Calculated properties

[r²SCAN+rVV10] NaP2Po [P21/m]: number of electrons in occupied 3p states per P atom = 3.4, occupied P 3p band center relative to the valence band maximum = -4.36 eV, number of electrons in occupied 6p states per Po atom = 4.4, occupied Po 6p band center relative to the valence band maximum = -1.77 eV
[r2SCAN] MgAg5 [C2/m]: number of electrons in occupied 4d states per Ag atom = 9.9, occupied Ag 4d band center relative to the Fermi level = -4.95 eV
[r2SCAN] intermetallic Rh2IrZn9 [P-1]: number of electrons in occupied 4d states per Rh atom = 8.8, occupied Rh 4d band center relative to the Fermi level = -2.28 eV, number of electrons in occupied 5d states per Ir atom = 8.6, occupied Ir 5d band center relative to the Fermi level = -2.66 eV, number of electrons in occupied 3d states per Zn atom = 10, occupied Zn 3d band center relative to the Fermi level = -7.56 eV
[r2SCAN] intermetallic La3Ru2Cu [P4/mmm]: number of electrons in occupied 3d states per Cu atom = 9.7, occupied Cu 3d band center relative to the Fermi level = -3.07 eV
[r²SCAN+rVV10] C13H15NO5S [P-1]: number of electrons in occupied 2p states per C atom = 2.8, occupied C 2p band center relative to the valence band maximum = -4.98 eV, number of electrons in occupied 1s states per H atom = 0.7, occupied H 1s band center relative to the valence band maximum = -5.21 eV, number of electrons in occupied 2p states per O atom = 4.5, occupied O 2p band center relative to the valence band maximum = -3.77 eV
[r²SCAN+rVV10] C2H12Br4HgN2O [P21/m]: number of electrons in occupied 2p states per C atom = 2.9, occupied C 2p band center relative to the valence band maximum = -5.58 eV, number of electrons in occupied 2p states per O atom = 5.0, occupied O 2p band center relative to the valence band maximum = -4.37 eV, number of electrons in occupied 4p states per Br atom = 5.6, occupied Br 4p band center relative to the valence band maximum = -0.91 eV
[r2SCAN] BaBe2AsP [I4mm]: number of electrons in occupied 3p states per P atom = 4.1, occupied P 3p band center relative to the valence band maximum = -2.93 eV
[r2SCAN] titanium nickel bismuth antimonide Ti3Ni4Bi2Sb2 [I-42m]: number of electrons in occupied 3d states per Ti atom = 2.9, occupied Ti 3d band center relative to the valence band maximum = -1.88 eV, number of electrons in occupied 3d states per Ni atom = 8.9, occupied Ni 3d band center relative to the valence band maximum = -2.22 eV, number of electrons in occupied 6s states per Bi atom = 1.7, occupied Bi 6s band center relative to the valence band maximum = -11.33 eV
[r²SCAN+rVV10] Ba6RhI3Br2 [C2/m]: number of electrons in occupied 5p states per Ba atom = 6.0, occupied Ba 5p band center relative to the Fermi level = -14.82 eV, number of electrons in occupied 4d states per Rh atom = 9.0, occupied Rh 4d band center relative to the Fermi level = -2.13 eV, number of electrons in occupied 5p states per I atom = 5.7, occupied I 5p band center relative to the Fermi level = -5.37 eV
[r2SCAN] titanium rhodium germanide Ti2RhGe2 [P4/mbm]: number of electrons in occupied 3d states per Ti atom = 2.9, occupied Ti 3d band center relative to the Fermi level = -1.96 eV, number of electrons in occupied 4d states per Rh atom = 8.3, occupied Rh 4d band center relative to the Fermi level = -3.09 eV, number of electrons in occupied 4s states per Ge atom = 1.3, occupied Ge 4s band center relative to the Fermi level = -9.77 eV
[r2SCAN] palladium silver antimonide Pd3AgSb8 [R-3]: number of electrons in occupied 5p states per Sb atom = 3.3, occupied Sb 5p band center relative to the Fermi level = -3.10 eV
[r²SCAN+rVV10] Ag2HgCl4 [I-4]: number of electrons in occupied 4d states per Ag atom = 9.9, occupied Ag 4d band center relative to the valence band maximum = -1.96 eV, number of electrons in occupied 5d states per Hg atom = 10, occupied Hg 5d band center relative to the valence band maximum = -6.24 eV, number of electrons in occupied 3p states per Cl atom = 5.6, occupied Cl 3p band center relative to the valence band maximum = -2.75 eV
[r²SCAN+rVV10] C12H14N2O2S4 [P21/c]: number of electrons in occupied 2p states per N atom = 3.1, occupied N 2p band center relative to the valence band maximum = -6.18 eV, number of electrons in occupied 3p states per S atom = 4.0, occupied S 3p band center relative to the valence band maximum = -2.55 eV
[r2SCAN] intermetallic SrIrIn6 [P4/mmm]: number of electrons in occupied 5d states per Ir atom = 8.2, occupied Ir 5d band center relative to the Fermi level = -2.30 eV, number of electrons in occupied 5s states per In atom = 1.1, occupied In 5s band center relative to the Fermi level = -5.81 eV, number of electrons in occupied 5p states per In atom = 2.1, occupied In 5p band center relative to the Fermi level = -3.11 eV
[r2SCAN] barium niobium oxide Ba3Nb2O7 [I4/mmm]: number of electrons in occupied 5p states per Ba atom = 5.9, occupied Ba 5p band center relative to the Fermi level = -14.10 eV, number of electrons in occupied 4d states per Nb atom = 2.9, occupied Nb 4d band center relative to the Fermi level = -5.06 eV, number of electrons in occupied 2p states per O atom = 5.0, occupied O 2p band center relative to the Fermi level = -5.45 eV
[r2SCAN] palladium rhodium telluride PdRh5Te8 [F-43m]: number of electrons in occupied 5p states per Te atom = 4.0, occupied Te 5p band center relative to the Fermi level = -3.57 eV